Compound & Symmetry & System & Functional & Result \\
\hline
monoclinic RbCaPS$_4$ & P2$_1$/m, monoclinic & (001) facet & DFT (r2SCAN) & E$_{vac}$ − E$_{VBM}$ 4.06 eV \\
CaMoO4 & F-43m & - & AFQMC on cohesion (with the RPA's size correction) & auxiliary-field QMC cohesive energy E$_{coh}$ 5.66 eV atom⁻¹; correlation share of E$_{coh}$ 47.1 % \\